First-principles data

Within r2SCAN, PtGaSn (F-43m) is found to have a stiffness matrix element C11 of 154 GPa, a stiffness matrix element C12 of 100 GPa and a stiffness matrix element C44 of 29.0 GPa.